Simulation summary

| compound | symmetry | case | method | remark | result |
|---|---|---|---|---|---|
| EuIr2Si2 | I4/mmm | (100) surface, 8.1 Å film | hybrid DFT (HSE06) | - | near-Fermi-level density of states (DOS, window half-width ≈ 0.2 eV) 0.360 states/eV per atom; spin polarisation in the vicinity of the Fermi level 22.81 %; largest on-site spin moment 6.972 μ_B |
| RhPdBi4(1 0 1) surface | P4/mmm, #123 | 15.4 Å thick film | HSE12s | - | calculated electronic band gap 0.00 eV |
| PoSbBr | P3m1, #156 | - | HISS+SOC | - | calculated smallest valence-to-conduction band gap at the same k-point 0.239 eV |
| CuGe2As3 | Imm2, #44 | - | DFT (PBEsol) | without LO-TO splitting | highest phonon wavenumber at q = 0 (without LO–TO splitting) 272 cm⁻¹ |
| Ge2OF4 | Cc, #9 | neutral missing F atom (V(F)) (site 1 of 4), supercell of 28 atoms | DFT (LDA) | - | total spin moment ms of the cell 1 μ_B |
| SrMgAgSn2 | I-4m2 | (100) surface, 11.5 Å film | r2SCAN+D3(BJ) | - | near-Fermi-level density of states (DOS, window half-width ≈ 0.2 eV) 0.288 states/eV per atom |
| Hf2CoNi6 | - | thin film exposing the (001) face, slab thickness of about 12 Å, indexed in the ordered cell, Ni atoms nearest the surface replaced with Pd | TM | doubtful | workfunction 4.86 eV |
| MgVO3 | Cmcm | Ti substituting for V, 1 in 6 | BEEF-vdW | doubtful: it includes the strain energy of another functional's geometry | energy of substitution -1.89 eV |